Relaxed structures from a DFT study of Ag on Si's site next to interstitial H in Si (Fd-3m)

They can include metastable forms and reference structures, such as a clean host or a free molecule. Learned potentials proposed many of the starting structures, and made any amorphous part.

A periodic cell (AgHSi255, charge +1, net moment 1 μB), relaxed in HSE06:
257
Lattice="-10.8781 10.8781 10.8781 10.8781 -10.8781 10.8781 10.8781 10.8781 -10.8781" pbc="T T T"
Si 9.523 9.523 -9.522
Si 10.888 8.169 -8.161
Si 8.163 10.879 -8.159
Si 9.54 6.819 -6.792
Si 6.806 9.522 -6.796
Si 5.447 5.447 -5.447
Si 10.887 5.449 -5.432
Si 8.166 8.164 -5.434
Si 5.443 10.877 -5.438
Si 9.529 4.086 -4.074
Si 14.956 4.097 -4.06
Si 6.803 6.803 -4.077
Si 12.241 6.809 -4.064
Si 4.08 9.519 -4.081
Si 9.522 9.522 -4.067
Si 6.799 12.238 -4.077
Si 10.881 2.72 -2.717
Si 16.315 2.725 -2.715
Si 8.159 5.439 -2.719
Si 13.594 5.46 -2.689
Si 5.435 8.156 -2.722
Si 10.882 8.164 -2.7
Si 2.721 10.877 -2.721
Si 8.154 10.875 -2.713
Si 5.438 13.597 -2.72
Si 9.525 1.359 -1.356
Si 14.958 1.36 -1.359
Si 6.798 4.078 -1.363
Si 12.237 4.078 -1.352
Si 4.077 6.789 -1.372
Si 9.516 6.799 -1.354
Si 1.364 9.516 -1.362
Si 6.79 9.516 -1.359
Si 4.077 12.239 -1.362
Si 1.361 14.957 -1.363
Si 6.794 14.96 -1.361
Si 9.508 12.236 -1.344
Si 10.88 -0.002 0.004
Si 16.318 0.002 0.001
Si 2.716 2.714 -0.01
Si 8.153 2.711 -0.005
Si 13.598 2.716 0.002
Si 5.428 5.43 -0.007
Si 10.871 5.433 0.003
Si 2.719 8.151 -0.006
Si 8.144 8.151 -0.001
Si 0.01 10.877 0.002
Si 5.432 10.878 -0.001
Si 10.871 10.872 0.031
Si 2.722 13.601 -0.002
Si 8.148 13.601 0.006
Si 0.011 16.327 -0.007
Si 4.075 -1.357 1.355
Si 9.512 -1.359 1.357
Si 14.961 -1.358 1.362
Si 1.359 1.356 1.354
Si 6.792 1.353 1.357
Si 12.239 1.358 1.362
Si 17.683 1.358 1.357
Si -1.349 4.07 1.354
Si 4.072 4.07 1.355
Si 9.508 4.067 1.36
Si 14.959 4.071 1.362
Si 1.363 6.79 1.354
Si 6.781 6.788 1.358
Si 12.214 6.786 1.391
Si -1.343 9.515 1.361
Si 4.075 9.516 1.357
Si 9.493 9.498 1.381
Si 1.365 12.242 1.359
Si 6.785 12.241 1.36
Si -1.34 14.971 1.358
Si 4.077 14.965 1.357
Si 1.366 17.684 1.357
Si 5.43 -2.712 2.72
Si 10.87 -2.715 2.721
Si 16.325 -2.713 2.72
Si 2.709 -0.008 2.718
Si 8.152 -0.003 2.719
Si 13.6 -0.001 2.721
Si 0.004 2.713 2.72
Si 5.406 2.686 2.715
Si 10.872 2.711 2.719
Si 16.323 2.715 2.719
Si -2.7 5.425 2.726
Si 2.717 5.431 2.718
Si 8.077 5.361 2.708
Si 13.591 5.421 2.721
Si 10.69 7.981 2.741
Si 0.01 8.151 2.72
Si 5.428 8.152 2.718
Si -2.694 10.882 2.72
Si 2.721 10.883 2.719
Si 8.133 10.872 2.719
Si 0.012 13.607 2.72
Si 5.431 13.605 2.721
Si 2.721 16.324 2.72
Si -2.682 16.351 2.712
Si 4.077 -4.073 4.083
Si 9.511 -4.074 4.082
Si 14.962 -4.07 4.078
Si 1.359 -1.359 4.084
Si 6.794 -1.36 4.082
Si 12.236 -1.36 4.077
Si 4.06 1.34 4.084
Si -1.356 1.357 4.081
Si 9.513 1.354 4.079
Si 14.962 1.357 4.079
Si 6.747 4.028 4.085
Si -4.072 4.072 4.079
Si 1.362 4.072 4.081
Si 12.23 4.066 4.082
Si 9.384 6.67 4.114
Si -1.344 6.789 4.082
Si 4.072 6.793 4.078
Si 14.966 6.776 4.065
Si -4.034 9.515 4.089
Si 1.364 9.52 4.076
Si 6.78 9.513 4.082
Si -1.342 12.245 4.081
Si 4.076 12.247 4.084
Si 9.493 12.246 4.058
Si -4.023 15.008 4.084
Si 1.366 14.967 4.084
Si 11.985 9.266 4.169
Si 5.433 -5.43 5.448
Si 10.876 -5.434 5.438
Si 2.719 -2.716 5.446
Si 8.152 -2.716 5.447
Si 13.598 -2.716 5.437
Si 0 -0.001 5.445
Si 5.435 -0.004 5.445
Si 10.878 0 5.437
Si -2.715 2.715 5.443
Si 2.716 2.713 5.445
Si 8.151 2.709 5.439
Si 13.6 2.714 5.437
Si -5.43 5.431 5.439
Si 0.008 5.429 5.446
Si 5.426 5.43 5.44
Si 10.862 5.412 5.444
Si -2.693 8.148 5.448
Si 8.124 8.143 5.445
Si 13.611 8.127 5.426
Si 2.72 8.162 5.435
Si -5.393 10.871 5.443
Si 0.01 10.88 5.44
Si 5.431 10.882 5.441
Si 10.836 10.889 5.428
Si -2.702 13.606 5.437
Si 8.148 13.605 5.437
Si 2.72 13.611 5.451
Si 6.792 -4.074 6.812
Si 12.238 -4.078 6.794
Si 4.076 -1.358 6.809
Si 9.521 -1.361 6.798
Si 1.356 1.359 6.808
Si 6.796 1.354 6.803
Si 12.241 1.356 6.796
Si -1.358 4.074 6.806
Si 4.072 4.076 6.803
Si 9.511 4.061 6.809
Si 14.958 4.076 6.795
Si -4.074 6.798 6.795
Si 1.361 6.806 6.793
Si 6.777 6.79 6.811
Si 12.227 6.785 6.794
Si -1.345 9.519 6.802
Si 4.075 9.52 6.799
Si 9.497 9.506 6.796
Si -4.049 12.248 6.809
Si 1.364 12.242 6.802
Si 6.793 12.242 6.797
Si 13.594 -5.45 8.14
Si -5.444 8.162 8.138
Si 10.877 8.159 8.15
Si -5.437 13.593 8.149
Si 8.158 -5.438 8.16
Si 5.43 -2.71 8.181
Si 10.881 -2.719 8.158
Si 2.72 0.004 8.169
Si 8.168 0.005 8.158
Si -0.001 2.713 8.174
Si 5.443 2.723 8.16
Si 10.885 2.712 8.159
Si -2.719 5.438 8.161
Si 8.157 5.439 8.157
Si 13.598 5.434 8.153
Si 2.721 5.453 8.15
Si 0.007 8.159 8.163
Si 5.429 8.162 8.163
Si -2.704 10.873 8.163
Si 2.72 10.88 8.161
Si 8.148 10.879 8.155
Si 6.799 -6.795 9.52
Si 12.238 -6.809 9.502
Si 9.524 -4.082 9.516
Si 6.817 -1.36 9.519
Si 1.362 -1.344 9.543
Si 4.08 1.369 9.52
Si 9.532 1.356 9.518
Si 1.354 4.105 9.505
Si 6.803 4.082 9.52
Si -6.802 6.804 9.506
Si -1.363 6.804 9.516
Si 4.075 6.805 9.522
Si 9.519 6.8 9.513
Si -4.085 9.519 9.506
Si 1.363 9.52 9.522
Si 6.795 9.518 9.517
Si -6.8 12.236 9.508
Si 4.075 -4.05 9.568
Si 8.163 -8.16 10.872
Si 5.439 -5.436 10.892
Si 10.882 -5.446 10.87
Si 8.17 -2.718 10.883
Si 5.476 0.042 10.876
Si 8.189 2.736 10.867
Si 2.735 2.762 10.859
Si -5.444 5.445 10.872
Si -0.004 5.448 10.88
Si 5.45 5.456 10.873
Si -8.157 8.162 10.87
Si -2.726 8.162 10.872
Si 2.719 8.163 10.884
Si 8.165 8.166 10.872
Si -5.442 10.875 10.87
Si 2.698 -2.668 10.959
Si 6.829 -4.097 12.236
Si 4.222 -1.368 12.239
Si 6.85 1.381 12.233
Si 1.296 1.49 12.168
Si -1.39 4.11 12.232
Si 4.091 4.108 12.233
Si -4.093 6.812 12.232
Si 1.354 6.807 12.24
Si 6.81 6.811 12.236
Si 5.488 -2.74 13.628
H 1.489 -1.122 13.611
Si -0.034 2.76 13.602
Si 5.528 2.8 13.563
Si -2.741 5.46 13.602
Si 2.723 5.453 13.595
Ag 2.756 0.103 13.713
Si 1.361 4.092 14.947
Si 4.278 1.466 14.966
Si -4.09 4.089 14.959
Si 2.723 2.701 16.269
Si 1.372 1.343 17.644
Si 4.073 -1.348 17.65
Si -1.361 4.08 17.67
Si 4.092 4.07 17.654
Si 2.719 -0.004 19.025
Si 0.004 2.71 19.011
Si 1.358 -1.36 20.388
Si -1.357 1.358 20.382
Si 0 0.002 21.748

A periodic cell (AgHSi255, net moment 2 μB), relaxed in r2SCAN:
257
Lattice="-10.8885 10.8885 10.8885 10.8885 -10.8885 10.8885 10.8885 10.8885 -10.8885" pbc="T T T"
Si 9.528 9.529 -9.527
Si 10.905 8.183 -8.167
Si 8.165 10.889 -8.166
Si 9.555 6.833 -6.802
Si 10.892 5.446 -5.445
Si 5.447 5.452 -5.441
Si 8.167 8.17 -5.445
Si 5.444 16.33 -5.444
Si 9.532 4.084 -4.082
Si 6.806 6.81 -4.082
Si 12.252 6.803 -4.087
Si 9.524 9.53 -4.087
Si 6.795 12.251 -4.092
Si 4.082 14.971 -4.082
Si 4.083 4.132 -4.034
Si 5.447 2.725 -2.714
Si 10.892 2.721 -2.72
Si 16.332 2.72 -2.722
Si 8.164 5.442 -2.723
Si 13.61 5.428 -2.738
Si 2.723 5.484 -2.681
Si 5.442 8.17 -2.72
Si 10.882 8.161 -2.731
Si 2.721 10.889 -2.722
Si 8.149 10.888 -2.738
Si 5.442 13.61 -2.722
Si 2.722 16.332 -2.721
Si 4.085 1.363 -1.358
Si 14.971 1.36 -1.361
Si 1.361 4.085 -1.36
Si 6.806 4.084 -1.355
Si 12.251 4.079 -1.363
Si 17.693 4.081 -1.361
Si 9.524 6.802 -1.363
Si 14.973 6.778 -1.387
Si 1.361 9.528 -1.36
Si 6.8 9.53 -1.363
Si 12.241 9.52 -1.374
Si 4.081 12.25 -1.361
Si 9.5 12.251 -1.387
Si 1.361 14.971 -1.362
Si 6.803 14.972 -1.361
Si 9.555 1.364 -1.333
Si 20.404 1.36 -1.349
Si 4.086 6.833 -1.333
Si 4.082 17.682 -1.349
Si -0.001 0 0.001
Si 5.444 -0.002 0.001
Si 10.905 -0.002 0.018
Si 16.332 -0.001 0
Si 2.72 2.723 0.001
Si 8.167 2.721 0.005
Si 13.612 2.72 0.001
Si 19.047 2.723 0.008
Si -0.002 5.444 0.002
Si 5.442 5.446 0.005
Si 10.882 5.435 -0.005
Si 16.333 5.442 -0.001
Si 13.601 8.123 -0.043
Si 2.72 8.183 0.018
Si 8.156 8.161 -0.005
Si 0 10.889 0
Si 5.442 10.89 0.001
Si 10.844 10.879 -0.044
Si 2.721 13.61 0
Si 8.163 13.611 -0.001
Si 0.001 16.333 -0.001
Si 5.444 16.326 0.008
Si 4.083 -1.362 1.361
Si 9.528 -1.361 1.363
Si 14.971 -1.362 1.361
Si 1.36 1.361 1.361
Si 6.804 1.359 1.362
Si 12.259 1.361 1.372
Si 17.689 1.36 1.365
Si -1.363 4.083 1.363
Si 4.081 4.083 1.362
Si 9.524 4.079 1.364
Si 14.972 4.081 1.36
Si 1.361 6.806 1.363
Si 6.8 6.803 1.364
Si 12.241 6.792 1.354
Si -1.361 9.528 1.362
Si 4.083 9.538 1.372
Si 9.513 9.52 1.354
Si 1.36 12.25 1.361
Si 6.803 12.25 1.36
Si -1.361 14.973 1.362
Si 4.081 14.967 1.365
Si 1.362 17.694 1.362
Si 5.443 -2.722 2.722
Si 10.887 -2.722 2.723
Si 16.333 -2.722 2.721
Si 2.726 0.005 2.721
Si 8.165 0 2.723
Si 13.615 -0.002 2.727
Si -0.001 2.722 2.722
Si 5.439 2.718 2.721
Si 10.888 2.72 2.725
Si 16.33 2.722 2.724
Si -2.722 5.444 2.723
Si 2.721 5.444 2.723
Si 8.149 5.427 2.722
Si 13.606 5.439 2.719
Si 10.843 8.121 2.713
Si 0 8.165 2.723
Si 5.442 8.166 2.725
Si -2.719 10.891 2.725
Si 2.72 10.893 2.727
Si 8.161 10.885 2.719
Si 0 13.611 2.721
Si 5.444 13.609 2.724
Si 2.722 16.332 2.722
Si -2.682 16.373 2.724
Si 4.083 -4.084 4.083
Si 9.515 -4.071 4.083
Si 14.973 -4.081 4.086
Si 1.371 -1.351 4.084
Si 6.8 -1.357 4.083
Si 12.248 -1.362 4.084
Si 17.693 -1.361 4.082
Si -1.362 1.361 4.083
Si 4.083 1.361 4.084
Si 9.526 1.36 4.084
Si 14.971 1.361 4.084
Si -4.084 4.083 4.083
Si 1.364 4.079 4.083
Si 6.795 4.073 4.085
Si 12.247 4.081 4.084
Si -1.35 6.794 4.083
Si 4.081 6.805 4.084
Si 9.499 6.778 4.086
Si 14.968 6.797 4.081
Si -4.068 9.51 4.078
Si 1.36 9.527 4.084
Si 6.803 9.526 4.085
Si 12.186 9.464 4.078
Si 4.082 12.25 4.084
Si 9.519 12.247 4.081
Si -1.359 12.251 4.086
Si -4.035 15.02 4.084
Si 1.361 14.971 4.082
Si 5.444 -5.445 5.443
Si 10.872 -5.43 5.443
Si 2.723 -2.722 5.443
Si 8.158 -2.715 5.445
Si 13.608 -2.722 5.445
Si 0 0.002 5.443
Si 5.442 0.002 5.445
Si 10.888 0 5.444
Si 16.328 -0.001 5.441
Si -2.724 2.722 5.443
Si 2.723 2.72 5.445
Si 8.165 2.72 5.445
Si 13.611 2.722 5.443
Si 0.007 5.437 5.445
Si 5.442 5.443 5.445
Si 10.886 5.442 5.445
Si -2.709 8.151 5.443
Si 2.721 8.166 5.444
Si 8.163 8.164 5.445
Si 13.61 8.162 5.436
Si 0 10.887 5.445
Si 5.444 10.89 5.443
Si 10.883 10.888 5.436
Si -2.715 13.614 5.448
Si 2.72 13.606 5.441
Si 8.163 13.61 5.445
Si -5.31 10.787 5.579
Si 6.805 -4.084 6.804
Si 12.249 -4.083 6.807
Si 4.083 -1.363 6.804
Si 9.526 -1.36 6.806
Si 14.969 -1.361 6.805
Si 1.359 1.362 6.804
Si 6.805 1.36 6.806
Si 12.253 1.36 6.801
Si -1.362 4.083 6.804
Si 4.082 4.083 6.806
Si 9.526 4.081 6.806
Si -4.085 6.805 6.805
Si 1.361 6.804 6.806
Si 6.803 6.805 6.806
Si 12.249 6.805 6.805
Si -6.812 9.51 6.822
Si -1.361 9.528 6.808
Si 4.081 9.531 6.801
Si 9.527 9.528 6.805
Si 1.361 12.248 6.805
Si 6.805 12.249 6.806
Si 4.084 14.962 6.796
Si -4.035 12.249 6.854
Si 10.872 -8.168 8.181
Si 8.165 -5.445 8.167
Si 5.444 -2.724 8.165
Si 10.887 -2.721 8.167
Si 2.718 -0.004 8.162
Si 8.166 0 8.167
Si -0.002 2.722 8.165
Si 5.444 2.722 8.165
Si 10.895 2.722 8.16
Si -2.723 5.444 8.167
Si 2.722 5.445 8.167
Si 8.165 5.444 8.167
Si -5.447 8.151 8.181
Si 0.001 8.165 8.167
Si 5.444 8.173 8.16
Si 10.889 8.167 8.166
Si -8.165 10.891 8.17
Si -2.682 10.89 8.207
Si 2.722 10.888 8.166
Si 8.165 10.889 8.167
Si 9.526 -4.083 9.528
Si 6.804 -1.361 9.528
Si 4.08 1.358 9.52
Si 9.539 1.36 9.517
Si 1.361 4.082 9.528
Si 6.803 4.082 9.528
Si -1.362 6.805 9.528
Si 4.082 6.817 9.517
Si 9.527 6.805 9.527
Si -9.527 9.528 9.528
Si -4.082 9.528 9.528
Si 1.362 9.527 9.529
Si 6.804 9.528 9.527
Si 8.165 -2.721 10.89
Si 5.436 0 10.885
Si 2.721 2.714 10.885
Si 8.18 2.72 10.873
Si 0 5.443 10.89
Si 5.442 5.458 10.873
Si -8.167 8.165 10.889
Si -2.723 8.165 10.89
Si 2.722 8.167 10.888
Si 8.166 8.168 10.888
Si 4.077 -1.423 12.189
Si 1.298 1.356 12.188
Si 6.821 1.355 12.233
Si 4.076 4.099 12.233
Si 6.804 -4.083 12.251
Si -1.362 4.083 12.251
Si -4.084 6.804 12.251
Si 1.361 6.806 12.251
Si 6.806 6.806 12.25
Si 2.535 -0.186 13.426
Si 5.578 2.856 13.509
Si 5.435 -2.727 13.611
Si -0.005 2.714 13.611
Si -2.723 5.445 13.612
Si 2.724 5.447 13.613
H 3.386 0.668 14.284
Si -4.084 4.083 14.971
Si 1.343 4.099 14.966
Ag 4.473 1.753 15.363
Si 2.619 2.857 16.469
Si 1.343 1.354 17.71
Si -1.362 4.082 17.693

A periodic cell (AgHSi255), relaxed in r2SCAN:
257
Lattice="-10.8885 10.8885 10.8885 10.8885 -10.8885 10.8885 10.8885 10.8885 -10.8885" pbc="T T T"
Si 8.168 10.883 -8.169
Si 6.806 9.528 -6.804
Si 12.195 9.454 -6.809
Si 13.605 8.143 -5.439
Si 8.169 8.167 -5.446
Si 5.445 16.328 -5.443
Si 14.968 4.078 -4.077
Si 6.804 6.811 -4.087
Si 12.242 6.791 -4.075
Si 9.536 9.528 -4.085
Si 6.809 12.25 -4.085
Si 5.445 8.198 -2.752
Si 10.879 2.719 -2.715
Si 16.329 2.718 -2.716
Si 8.164 5.446 -2.726
Si 13.607 5.433 -2.711
Si 10.888 8.164 -2.718
Si 8.174 10.891 -2.727
Si 5.445 13.609 -2.724
Si 9.513 1.362 -1.354
Si 14.965 1.359 -1.355
Si 6.798 4.09 -1.369
Si 12.243 4.076 -1.355
Si 17.692 4.076 -1.352
Si 9.523 6.805 -1.36
Si 4.078 6.854 -1.407
Si 6.807 9.535 -1.368
Si 4.081 12.249 -1.365
Si 4.084 17.657 -1.395
Si 14.966 6.756 -1.309
Si 12.241 9.519 -1.342
Si 5.443 5.512 -0.069
Si 2.709 18.998 -0.054
Si 5.424 0.008 0.005
Si 10.866 -0.001 0.011
Si 16.329 0.001 0.006
Si 2.717 2.725 -0.021
Si 8.143 2.725 0.007
Si 13.602 2.716 0.008
Si -0.001 5.446 0
Si 10.883 5.441 0.002
Si 16.333 5.411 0.035
Si 2.72 8.177 -0.009
Si 8.165 8.175 -0.003
Si 13.608 8.155 0.014
Si 0.016 10.888 0.023
Si 5.444 10.891 -0.005
Si 10.885 10.889 0.009
Si 2.719 13.607 -0.003
Si 1.307 1.355 1.29
Si 4.057 4.189 1.255
Si 14.967 -1.357 1.368
Si 9.488 -1.345 1.38
Si 6.749 1.393 1.388
Si 12.235 1.358 1.366
Si 17.694 1.359 1.365
Si -1.353 4.079 1.365
Si 9.516 4.086 1.364
Si 14.965 4.062 1.382
Si 1.352 6.822 1.355
Si 6.805 6.816 1.354
Si 12.244 6.8 1.37
Si -1.365 9.529 1.368
Si 4.082 9.532 1.358
Si 9.524 9.531 1.365
Si 1.371 12.25 1.375
Si 6.808 12.249 1.355
Si -1.364 14.966 1.369
Si 4.082 14.966 1.355
Si 1.353 17.672 1.351
Si 2.53 -0.204 2.521
Si 5.469 2.984 2.596
Si 5.424 -2.721 2.733
Si 10.866 -2.714 2.724
Si 16.329 -2.719 2.726
Si 8.113 0.022 2.747
Si 13.601 0 2.725
Si 0.011 2.708 2.72
Si 10.873 2.72 2.724
Si 16.333 2.712 2.733
Si -2.715 5.437 2.728
Si 13.604 5.437 2.729
Si 2.722 5.47 2.706
Si 8.206 5.497 2.722
Si -0.003 8.172 2.725
Si 5.443 8.173 2.718
Si 10.905 8.187 2.724
Si -2.727 10.887 2.727
Si 2.727 10.888 2.729
Si 8.162 10.891 2.724
Si -0.001 13.606 2.728
Si 5.444 13.609 2.718
Si 2.718 16.321 2.719
Si -0.04 19.003 2.713
H 3.388 0.646 3.372
Si 9.513 -4.08 4.087
Si 14.965 -4.08 4.084
Si 12.236 -1.36 4.083
Si 6.75 -1.338 4.119
Si -1.357 1.356 4.08
Si 9.507 1.365 4.09
Si 14.966 1.356 4.081
Si -4.08 4.079 4.087
Si 1.415 4.053 4.063
Si 12.238 4.078 4.084
Si 6.84 4.153 4.064
Si -1.345 6.793 4.084
Si 4.085 6.815 4.083
Si 9.553 6.84 4.086
Si 14.969 6.798 4.086
Si -4.08 9.518 4.086
Si 1.359 9.53 4.087
Si 6.801 9.531 4.084
Si -1.365 12.247 4.087
Si 4.083 12.25 4.085
Si 9.524 12.251 4.083
Si 1.359 14.966 4.087
Si 6.802 14.969 4.081
Si -1.387 17.664 4.086
Si 4.075 17.678 4.085
Ag 4.635 1.62 4.346
Si 10.879 -5.441 5.444
Si 16.329 -5.441 5.443
Si 13.602 -2.717 5.441
Si 0.012 -0.005 5.432
Si 10.873 -0.001 5.445
Si 16.333 0.008 5.437
Si -2.715 2.718 5.443
Si 8.132 2.716 5.441
Si 13.602 2.713 5.438
Si 0.03 5.424 5.436
Si 10.877 5.439 5.444
Si 5.46 5.471 5.446
Si -2.714 8.156 5.446
Si 2.721 8.17 5.446
Si 8.168 8.176 5.444
Si 13.607 8.16 5.444
Si -5.444 10.882 5.445
Si -0.004 10.888 5.449
Si 5.436 10.888 5.445
Si -2.728 13.606 5.446
Si 2.719 13.607 5.449
Si 8.16 13.61 5.443
Si -0.006 16.322 5.448
Si 5.441 16.324 5.448
Si 8.143 -2.718 5.45
Si 2.782 2.776 5.499
Si 5.47 -0.13 5.709
Si 14.968 -6.802 6.803
Si 6.798 -4.094 6.815
Si 12.243 -4.08 6.801
Si 9.516 -1.362 6.811
Si 14.965 -1.343 6.787
Si 1.417 1.338 6.777
Si 12.238 1.359 6.803
Si -1.34 4.073 6.798
Si 4.121 4.118 6.842
Si 9.506 4.075 6.8
Si 14.97 4.067 6.792
Si -4.078 6.799 6.805
Si 1.369 6.8 6.806
Si 6.809 6.822 6.813
Si 12.243 6.795 6.799
Si -1.363 9.524 6.809
Si 4.076 9.531 6.812
Si 9.524 9.532 6.802
Si -4.087 12.245 6.806
Si 1.355 12.248 6.811
Si 6.793 12.251 6.8
Si -1.367 14.966 6.807
Si 4.058 -1.47 6.914
Si 6.84 1.339 6.878
Si 0.031 2.711 8.148
Si 13.605 5.421 8.146
Si 8.164 -5.452 8.171
Si 13.607 -5.436 8.158
Si 5.443 -2.794 8.238
Si 10.883 -2.723 8.166
Si 2.722 -0.019 8.195
Si 8.206 -0.003 8.223
Si 13.604 0.004 8.162
Si 5.46 2.721 8.195
Si 10.877 2.719 8.164
Si -2.711 5.437 8.162
Si 8.159 5.443 8.168
Si 2.73 5.465 8.19
Si -5.443 8.162 8.166
Si -0.001 8.162 8.168
Si 5.441 8.175 8.173
Si 10.879 8.158 8.155
Si -2.728 10.885 8.17
Si 2.713 10.888 8.175
Si 8.149 10.888 8.152
Si -5.448 13.612 8.161
Si 12.242 -6.8 9.516
Si 9.523 -4.085 9.529
Si 6.805 -1.371 9.541
Si 12.244 -1.355 9.525
Si -1.345 1.359 9.517
Si 4.085 1.358 9.539
Si -4.078 4.08 9.524
Si 1.369 4.081 9.525
Si 6.809 4.088 9.547
Si 12.243 4.074 9.52
Si -1.365 6.806 9.531
Si 4.086 6.822 9.547
Si 9.523 6.801 9.526
Si -4.093 9.532 9.535
Si 1.348 9.528 9.536
Si 6.8 9.532 9.531
Si 12.242 9.515 9.509
Si -6.813 12.249 9.515
Si 9.502 12.25 9.5
Si 9.553 1.361 9.565
Si 10.849 10.877 10.84
Si 8.169 -8.171 10.892
Si 8.165 -2.728 10.9
Si 5.443 -0.007 10.898
Si -2.713 2.721 10.88
Si 2.721 2.721 10.895
Si 8.168 2.719 10.901
Si -5.443 5.441 10.887
Si -0.001 5.443 10.886
Si 5.441 5.448 10.9
Si 10.879 5.43 10.882
Si -2.733 8.169 10.894
Si 2.713 8.175 10.9
Si 8.158 8.161 10.886
Si -1.363 4.084 12.249
Si -6.816 9.45 12.175
Si 9.521 9.518 12.243
Si 6.807 -4.093 12.26
Si 4.082 -1.367 12.257
Si 1.359 1.362 12.255
Si 6.8 1.359 12.256
Si 4.076 4.087 12.256
Si -4.093 6.809 12.257
Si 1.348 6.811 12.253
Si 6.801 6.806 12.257
Si 5.444 -2.73 13.616
Si 2.727 0.004 13.613
Si -0.004 2.724 13.612
Si 5.436 2.72 13.613
Si -2.728 5.445 13.61
Si 8.149 5.427 13.613
Si 2.713 5.45 13.613
Si 1.371 -1.35 14.975
Si 4.083 1.36 14.975
Si 1.355 4.086 14.973
Si 6.793 4.074 14.976
Si -0.001 0.003 16.331
Si 2.719 2.724 16.332
Si 4.082 -1.369 17.692
Si 1.359 1.362 17.691
Si -1.367 4.082 17.691
Si 2.718 -0.006 19.047
Si -0.006 2.723 19.047
